DFT results

[a calculation of effective masses (r2SCAN on HSE06's structure, without spin-orbit coupling)] K₂BeZnP₂ (Pmmn): direction-averaged hole mass = 0.37 m₀, electron effective mass for density of states calculations = 1.24 m₀, electron effective mass in the lightest direction = 0.42 m₀, electron effective mass in the heaviest direction = 0.81 m₀, energy of the next band above the CBM at the same k-point, relative to the CBM = 0.06 eV, valence-band DOS effective mass = 0.93 m₀
[DFT-r2SCAN] sodium aluminium sulfate (P4̄): high-frequency relative permittivity = 2.13, lowest optical phonon frequency = 53 cm⁻¹, highest Γ-point phonon frequency including LO–TO splitting = 1330 cm⁻¹, polar coupling factor 1/ε(∞) − 1/ε(0) = 0.258